{"compound": "amorphous multicomponent oxide with In, Ga and Zn cations in a mole ratio of 2:2:1", "system": "Ga atom (bonded to 4 O at 1.82 to 1.89 Å) (the higher in coupling of 2 such), defect-free, melt-quenched sample 7", "method": "r²SCAN with semicore states", "remark": "such values missed their lab check; a learned potential made the glass", "quadrupole interaction constant C_Q of the ⁷¹Ga nucleus [MHz]": 17.1}
{"compound": "amorphous InGaZnO4", "system": "Ga atom (bonded to 4 O; 2.24 Å from the defect) at an O vacancy holding one H (charge +1; as H on metal; the missing O was bonded to 3 In and 1 Ga; nearest metals In at 2.1 Å, In at 2.2 Å, Ga at 2.3 Å, In at 2.3 Å and Ga at 3.3 Å)", "method": "LAK on r²SCAN geometries", "remark": "such values missed their lab check; a learned potential made the glass", "quadrupole interaction constant C_Q of the ⁷¹Ga nucleus [MHz]": -23.7}
{"compound": "amorphous In-Ga mixed oxide with a molar In-to-Ga ratio of 1:5", "system": "Ga atom (bonded to 5 O; 3.67 Å from the defect) at an O vacancy (charge 0; the missing O was bonded to 1 In and 3 Ga; nearest metals Ga at 1.3 Å, In at 2.2 Å, Ga at 2.4 Å, Ga at 3.0 Å and In at 3.5 Å)", "method": "r²SCAN", "remark": "such values missed their lab check; a learned potential made the glass", "quadrupole interaction constant C_Q of the ⁷¹Ga nucleus [MHz]": -19.9, "EFG asymmetry parameter η": 0.48}
{"compound": "amorphous In-Ga-Zn oxide (In:Ga:Zn = 3:2:1)", "system": "Ga atom (neighbours O at 1.82, 1.85, 1.85 and 1.86 Å; nearest metal Ga at 2.90 Å; 2.41 Å from the defect) at interstitial H (charge +1; as a hydroxyl; nearest metals Ga at 2.4 Å, Zn at 2.5 Å, Ga at 3.1 Å, In at 3.2 Å and Zn at 3.7 Å)", "method": "LAK on r²SCAN geometries", "remark": "such values missed their lab check; a learned potential made the glass", "quadrupole interaction constant C_Q of the ⁷¹Ga nucleus [MHz]": 18.0, "EFG asymmetry parameter η": 0.40}
{"compound": "Ga₂O₃ in the amorphous phase", "system": "Ga atom (with a share of the trapped electrons; neighbours O at 1.91, 1.95 and 2.01 Å; nearest metal Ga at 2.45 Å; 1.63 Å from the defect) at an O vacancy holding one H (charge -1; as H on metal; the missing O was bonded to 3 Ga; nearest metals Ga at 1.1 Å, Ga at 1.6 Å, Ga at 2.5 Å, Ga at 3.1 Å and Ga at 3.4 Å)", "method": "r²SCAN", "remark": "such values missed their lab check; a learned potential made the glass; metals trap two of the electrons, and in HSE06 such forms are almost never as stable as charge +1", "quadrupole interaction constant C_Q of the ⁷¹Ga nucleus [MHz]": -26.6, "EFG asymmetry parameter η": 0.43}
{"compound": "amorphous multicomponent oxide with In, Ga and Zn cations in a mole ratio of 1:2:1", "system": "Ga atom (neighbours O at 1.83, 1.87 and 1.91 Å; H at 1.53 Å; nearest metal Ga at 3.13 Å; 1.53 Å from the defect) at an O vacancy holding one H (charge -1; as H on metal; the missing O was bonded to 1 In, 2 Ga and 1 Zn; nearest metals Ga at 1.6 Å, In at 1.8 Å, Ga at 2.1 Å, Zn at 2.6 Å and Zn at 3.6 Å)", "method": "HSE06 on r²SCAN geometries", "remark": "such values missed their lab check; a learned potential made the glass; metals trap two of the electrons, and in HSE06 such forms are almost never as stable as charge +1", "quadrupole interaction constant C_Q of the ⁷¹Ga nucleus [MHz]": -29.5, "EFG asymmetry parameter η": 0.20}
{"compound": "amorphous In-Ga-Zn oxide (In:Ga:Zn = 1:3:2)", "system": "Ga atom (with a share of the trapped electrons; neighbours O at 1.87, 1.98 and 1.99 Å; nearest metal Ga at 2.53 Å; 1.4 Å from the defect) at an O vacancy (charge 0; the missing O was bonded to 3 Ga; nearest metals Ga at 1.4 Å, Ga at 1.6 Å, Ga at 3.3 Å, Zn at 3.3 Å and Zn at 3.3 Å)", "method": "LAK on r²SCAN geometries", "remark": "such values missed their lab check; a learned potential made the glass", "quadrupole interaction constant C_Q of the ⁷¹Ga nucleus [MHz]": -26.9, "EFG asymmetry parameter η": 0.45}
{"compound": "amorphous Ga-Zn mixed oxide with a molar Ga-to-Zn ratio of 5:1", "system": "Ga atom (bonded to 5 O at 1.87 to 2.11 Å), defect-free, melt-quenched sample 2", "method": "r²SCAN", "remark": "such values missed their lab check; a learned potential made the glass", "quadrupole interaction constant C_Q of the ⁷¹Ga nucleus [MHz]": 11.4, "EFG asymmetry parameter η": 0.58}